Computed values

| crystal | space group | case | method | remark | result |
|---|---|---|---|---|---|
| underdense amorphous InGaZnO₄ of density 5.53 g/cm³ | - | Ga atom (neighbours O at 1.83, 1.87 and 1.95 Å; nearest metal Ga at 2.76 Å; 1.83 Å from the defect) with the most spin in its sphere at an O vacancy (charge +1; the missing O was bonded to 3 In and 1 Ga; nearest metals Ga at 1.8 Å, In at 2.3 Å, In at 2.5 Å, In at 2.7 Å and Ga at 3.3 Å) | HSE06 on r2SCAN geometries | a learned potential made the glass; this form is never the stable one in HSE06 | local s spin magnetization inside the PAW sphere 0.152 electrons; p-orbital spin population in the atom's PAW sphere 0.130 electrons; atomic d spin population ρ_d within the PAW radius 0.001 electrons |
| atomic O adsorbed on Ge(100)-(2×1), with one Cl on each dimer atom | - | coverage 0.78 per nm² | r2SCAN+rVV10 | a bond of the surface opens | total Bader charge summed over the adsorbate atoms, net of nuclear charge -1.24 e; adsorbate-induced shift of the vacuum level 0.06 eV; modulus of the adsorbate's Hirshfeld-projected spin magnetic moment 0.00 μB |
| pristine Ru(0001) | - | reaction Hf(NMe2)4 → C8H23HfN4* + H* (by C-H scission; Hf(NMe2)4 = tetrakis(dimethylamido)hafnium) at a full inhibitor layer of hexanethiol (bound by HexSH → C6H13S* + ½ H2; 5.7 per nm²), 1.57 nm² cell, gas at 10 Pa | transition-state theory on r2SCAN+rVV10 | not checked against measurements; from a constrained structure, not a true saddle; the final products' energy is unknown; with estimated vibrations | log10 of the net rate per site in s⁻¹ at 150 °C, ignoring competing reactions -82.0; log10 of the net rate per site in s⁻¹ at 250 °C, ignoring competing reactions -67.6; log10 of the net rate per site in s⁻¹ at 350 °C, ignoring competing reactions -57.8 |
| interstitial Tl atom in organosilicate glass (SiCOH) with 25% CH₂ bridges | - | mean over cells' lowest sites | PBEsol on r2SCAN geometries | not checked against measurements; the glass is a bond-switching model; a charge between them is left out, as it didn't stay on the guest; inside a band | trap level E_t − E_v (3+/+) -0.19 eV |
| wurtzite Al0.83Sc0.17N with Gd on 8.33% of the cation sites | - | stress-free, one quasi-random Al36Sc8Gd4N48 cell | r²SCAN | not checked against measurements | unit-cell edge length a 3.251 Å; c-axis lattice constant 5.062 Å |
| clean TiN(100) | - | bis(cyclopentadienyl)ruthenium adsorbed on a full inhibitor layer of pyridine (bound by pyridine → C5H4N* + ½ H2; 4.5 per nm²), 1.78 nm² cell | r2SCAN+rVV10 | - | minimum interatomic distance between Ru of the adsorbed molecule and H of the inhibitor layer 3.05 Å; Ru height of the precursor above the pristine layer's top heavy atom 3.1 Å; Bader net charge of the adsorbate 0.02 e |
| SiMe3(OMe) adsorbed on β-Si3N4(0001) with 6.0 F and 6.0 NH per nm² | - | coverage 0.67 per nm², intact | r2SCAN+rVV10 | - | distortion energy of the surface on adsorption 0.02 eV; adsorbate deformation energy 0.07 eV; interaction energy (E_int) of the distorted fragments, adsorbate and surface -0.61 eV; nonlocal dispersion contribution to the adsorption energy -0.35 eV |
| gaseous Sc(NCO)3 | - | - | PBE0-D3(BJ) | - | dipole moment 0.01 D; ε_HOMO -8.65 eV; calculated E_gap (HOMO-LUMO) 5.70 eV; ZPE correction to the electronic energy 104.3 kJ/mol; molar entropy under standard conditions of pressure, 298 K 438 J/(mol K); harmonic wavenumber of the strongest infrared band 2317 cm⁻¹ |
| Ti₂Ga₃ intermetallic | P4/m, tetragonal | r2SCAN structure | LAK | - | areal ballistic conductance for transport normal to the (001) plane 0.393 ×10¹⁵ S/m²; areal ballistic conductance for transport normal to the (100) plane 0.499 ×10¹⁵ S/m²; areal ballistic conductance for transport normal to the (110) plane 0.500 ×10¹⁵ S/m²; areal ballistic conductance for transport normal to the (101) plane 0.450 ×10¹⁵ S/m²; areal ballistic conductance for transport normal to the (111) plane 0.464 ×10¹⁵ S/m² |
| gas-phase reaction CH3CHNCH3 → CH3CHNCH2 + H | - | - | PBE0-D3(BJ) | not checked against measurements | ΔH_298K of reaction 351.0 kJ/mol; entropy change of the reaction at 298 K and 1 bar 119 J/(mol K) |
| gas-phase dissociation GaCl2(OMe) → GaCl(OMe) + Cl | - | - | ωB97M-V//ωB97X-D3(BJ) | not checked against measurements | BDE(0 K) 4.20 eV |
| the gas-phase reaction SnH3(iPr) → SnH2 + C3H8 | - | - | ωB97M-V//PBE0-D3(BJ) | not checked against measurements | single-step enthalpy barrier at 298 K 225.5 kJ/mol; one-step activation free energy at 298 K and 1 bar 225 kJ/mol; one-step activation free energy at 500 K and 1 bar 224 kJ/mol; one-step activation free energy at 700 K and 1 bar 223 kJ/mol |